Computed values

- FeSi-type RuSi in P213: DFT (r2SCAN) volume 13 A^3/atom
- KAlTe2 in I4/mcm: r2SCAN+rVV10 volume 32 A^3/atom